DFT results

Crystal, Symmetry, Case, Method, Calculated band-gap energy [eV]
PbS5Sn4, "I4/mmm, No. 139", (001)-plane biaxial strain: +1.6%, DFT-HSE06, 0.28